Calculated properties

the gas-phase ligand exchange Ir(acac)(CO)2 + SiH3N(CH3)2 → Ir(N(CH3)2)(CO)2 + SiH3OC(CH3)(CHC(CH3)(O)), acac: acetylacetonate / transition-state theory with Eckart tunneling on PBE0-D3(BJ)//ωB97X-D3(BJ) (remark: not checked against measurements; a far lower saddle may exist) / log₁₀ of the second-order rate constant (cm³ molecule⁻¹ s⁻¹) in the infinite-pressure limit at 100 °C: -27.5 / log₁₀ of the second-order rate constant (cm³ molecule⁻¹ s⁻¹) in the infinite-pressure limit at 200 °C: -25.0 / log₁₀ of the second-order rate constant (cm³ molecule⁻¹ s⁻¹) in the infinite-pressure limit at 300 °C: -23.4 / log₁₀ of the second-order rate constant (cm³ molecule⁻¹ s⁻¹) in the infinite-pressure limit at 400 °C: -22.3
amorphous GaZnO_x (Ga/Zn = 5/1), O atom (neighbours Ga at 1.80 Å (which has 3 O), Ga at 1.85 Å (5 O), Zn at 2.07 Å (5 O); 3.24 Å from the defect) at an O vacancy holding one H (charge 0; as H on metal; the missing O was bonded to 3 Ga; nearest metals Ga at 1.5 Å, Ga at 1.8 Å, Ga at 2.1 Å, Ga at 3.2 Å and Ga at 3.7 Å) / LAK on r2SCAN geometries (remark: not checked against measurements; a learned potential made the glass; this form is never the stable one in HSE06) / oxygen-17 isotropic hyperfine coupling (HFC): -31.1 MHz / principal value of A(¹⁷O) with the smallest magnitude: -19.5 MHz / ¹⁷O hyperfine coupling A_yy (intermediate-magnitude principal value): -20.1 MHz / largest-magnitude ¹⁷O A-tensor principal component: -53.9 MHz
densified amorphous SiO₂ network, one CO2 molecule, at one cell's lowest site, centred 3.02 Å from the nearest atom of the undisturbed glass, closest contact O to O 2.68 Å / rev-vdW-DF2 on r2SCAN+rVV10 geometries (remark: not checked against measurements; the glass is a bond-switching model) / E_sol (vs. free gas, < 0 if bound): -0.15 eV
product complex of the gas-phase ligand exchange Pt(MeCp)(CH3)3 + AlCl3 → Pt(MeCp)(CH3)2Cl + Al(CH3)Cl2, singlet / PBE0-D3(BJ)//ωB97X-D3(BJ) (remark: not checked against measurements) / enthalpy relative to the separated reactants at 298 K: -65.7 kJ/mol
Sn_B defect in a freestanding h-BN monolayer / r2SCAN+rVV10 (remark: depends on the cell's size; a lower bound, as the guest's own compounds aren't counted; not checked against measurements) / E_form (neutral, B-rich, α-Sn reservoir): 5.91 eV / E_form (neutral, N-rich, α-Sn reservoir): 3.23 eV
gas-phase reaction HF + SiH(NH2)3 → H2 + SiF(NH2)3, second reactant: a molecular model of a hydride on nitride; surface modeled: silicon nitride / ωB97X-D3(BJ) / r(H–F) of the reacting bond in the first reactant: 0.93 Å / Mayer bond order of the first reactant's reacting hydrogen–fluorine bond: 0.97 / length of the reacting Si–H bond in the second reactant: 1.49 Å / MBO(Si–H) for the reacting bond in the second reactant: 0.95 / Hirshfeld charge of the silicon atom in the second reactant: 0.42 e
bulk solid CuO (P21/c), etch reaction CuO(s) + 2 HCOOH(g) → Cu(HCOO)2(g) + H2O(g) / r2SCAN+rVV10 (remark: r2SCAN+rVV10 distorts this crystal's cell) / overall reaction energy, normalized per atom removed: 0.80 eV
N on O's site in amorphous InGaZnO4 of low density (5.53 g/cm³), mean over sites, Fermi level at the conduction band minimum, against ½N2 and ½O2 / DFT-r2SCAN (remark: a learned potential made the glass; not checked against measurements, and a related check on crystals missed; a single hole may be bound too weakly) / energy of formation for charge state 0: 4.57 eV
gas-phase reaction Al(CH3)2I → Al(CH2)I + CH4 / ωB97M-V//PBE0-D3(BJ) (remark: not checked against measurements) / molar enthalpy of reaction at 298 K: 288.9 kJ/mol
amorphous Ga₂O₃, H that isn't a hydroxyl's at an O vacancy holding one H (charge 0; with one electron trapped on metals) / HSE06 on r2SCAN geometries (remark: not checked against measurements; a learned potential made the glass; such forms are almost never the stable ones; some sites may ionize in a larger cell) / isotropic ¹H hyperfine coupling (mean over the 3 sites where it's bonded to 3 Ga): 86 MHz
wet-etch step in which HF in water breaks the Sc-O bond of the Sc₂O₃ cluster model Sc(OH)₂(H₂O)-OSc(OH)₂(H₂O), 3 further explicit waters, etchant at 1 mol/L, a path on which the metal first binds the new group / ωB97M-V/C-PCM//B3LYP-D4 (remark: this method missed its lab check; the change with temperature is unreliable; the metal has fewer neighbors than in many solids, so may react far more easily than its film; the metal may hold too few waters; ωB97M-V's barriers on metals are below measured ones; forms with a further bridge, which can be much lower, were left out) / lg(k/s⁻¹) per bond from Eyring theory at 80 °C and c(etchant) = 1 mol/L: 3.1
diamond cubic Si (Fd-3m), interstitial Zr, charge +1, spin 3/2, about Td symmetry, nucleus: Si with 4 Si at 2.35 to 2.36 Å, 5.96 Å from the atom with the most spin, mean of 12 alike / DD-PBE0 on HSE06 geometries (remark: the isotropic part lacks core polarization) / ²⁹Si isotropic hyperfine coupling constant: -3.92 MHz / silicon-29 dipolar hyperfine coupling constant (A∥ − A_iso)/2: -0.28 MHz
gas-phase dissociative electron attachment e⁻ + MoOCl(OtBu) → MoO(OtBu)⁻ + Cl / PBE0-D3(BJ)//ωB97X-D3(BJ) (remark: not checked against measurements) / 0 K thermochemical limit for the reaction: 3.54 eV
CH₂NC* + O* → CHNC* + OH* on Co(0001) / harmonic transition-state theory on RPBE//rev-vdW-DF2 / lg(k_f/s⁻¹) at 200 °C, site-normalised, unit coverages: -1.5 / lg(k_f/s⁻¹) at 300 °C, site-normalised, unit coverages: 1.0 / lg(k_f/s⁻¹) at 400 °C, site-normalised, unit coverages: 2.7 / base-10 logarithm of the per-site reverse rate constant in s⁻¹ at 300 °C and unit coverages: 5.6
adsorbed PH₂ on Si-terminated CoSi₂(111) / rev-vdW-DF2 (remark: this method missed its lab check) / formation energy with PH₃(g) and H₂(g) as reference states: -1.05 eV
free pair of neutral argon and scandium atoms, lowest electronic state found, relative to the separate atoms / scalar-relativistic ωB97M-V (remark: not checked against measurements) / V(r = 1.8 Å): 5.205 eV / V(r = 2 Å): 2.539 eV / V(r = 2.2 Å): 1.296 eV / V(r = 2.4 Å): 0.723 eV / V(r = 2.6 Å): 0.450 eV / V(r = 2.8 Å): 0.298 eV
the gas-phase dissociation TeH(SH) → Te(SH) + H / B2GP-PLYP-D3(BJ)//ωB97X-D3(BJ) (remark: not checked against measurements) / 0 K bond dissociation energy: 2.47 eV
gaseous GaC8ClH19N in the saturated vapor over solid Ga2(NEt2)2(tBu)2Cl2, molecular crystal, space group P-1, 1 formula unit per primitive cell / PBE0-D4//rev-vdW-DF2 (remark: the same calculation in rev-vdW-DF2 missed its lab check on differences between like compounds; melting and decomposition are ignored; this method overstates metal-organics' vapor pressures, on average over tenfold; a very soft mode may overstate the entropy and pressure) / mole fraction at the temperature giving a vapor pressure of 1 Torr: 1.6e-05
theta-Al₂O₃, O-site vacancy adjacent to F incorporated on the O sublattice, in the lowest form on its migration path / DFT-r2SCAN (remark: the pair may not be bound; a rival form or path lies close; not checked against measurements) / lowest principal elastic dipole moment at charge +3 and E_F = E_v (positive sign: defect expands the lattice): -0.2 eV / second-largest principal value of the elastic dipole tensor P_ij at q = +3 with the Fermi level at the valence band edge (positive sign for expansion): 5.0 eV / highest principal component of the elastic dipole tensor, P_max (charge state +3, Fermi level at the valence band maximum, positive for expansion of the host): 14.7 eV
hydrogenated amorphous silicon carbide (SiC:H) with 42% H (modelled as Si40C44H60), reaction Si-H + H2 → Si-H + H2 of one molecule with one Si-H bond, at one 1.48 Å bond picked as typical, with the attacked Si bonded to H at 1.48, C at 1.85, C at 1.87 and C at 1.89 Å, and the leaving H to 1 Si, before the molecule comes / r2SCAN+rVV10 (remark: the glass is a bond-switching model) / atoms-in-molecules (AIM) charge on the Si undergoing attack: 2.75 e / net atomic charge of the leaving H from Bader analysis: -0.66 e
bare TiN(100), reaction AlMe3 → AlMe2* + Me* (AlMe3 = trimethylaluminium), 1.16 nm² cell / rev-vdW-DF2//r2SCAN+rVV10 (remark: not checked against measurements) / ΔE, separated reactants → adsorbed products: -0.62 eV
formation of [IrCl₄(H₂O)₂]⁻ from [IrCl₃(H₂O)₃] and Cl⁻ in water with release of H₂O / ωB97M-V/SMD//B3LYP-D4 with 12 explicit outer waters (remark: this method missed its lab check; the method's mean absolute error on like measurements is 1.8 log units) / log K for binding at 25 °C: -0.3 / standard reaction free energy ΔG° at 25 °C: 1.6 kJ/mol
Si₄O₅N₂ on Si(001), Si dangling bond (backed by three Si, a centre of the Pb family) with added H near the interface, 0.9 Å into the Si from interface 1 / DFT-HSE06 (remark: one site in one model; a lower structure may be missing; this method missed its lab check) / binding energy of H relative to a free H atom (positive if bound), charge state 0 before and after binding: 3.19 eV / binding energy referenced to a single H atom in vacuum (p-type limit with E_F at the Si VBM, positive for exothermic binding): 3.19 eV / hydrogen binding energy referenced to the free atom for a Fermi level in the middle of the silicon band gap (positive when bound): 3.19 eV / dissociation energy to release a free H atom with the Fermi level at the CBM of Si (positive if bound): 3.15 eV
clean Mo(110), O atom (in C5MoO5; bonded to C; one of 2 alike) of the adsorbed product of the step Mo(CO)6 → Mo(CO)5* + CO*, coverage 0.89 per nm² / r2SCAN+rVV10 (remark: the product may have lower forms) / O-C bond distance: 1.14 Å / height along the surface normal, measured from the adsorbate-free slab's topmost heavy atom: 3.8 Å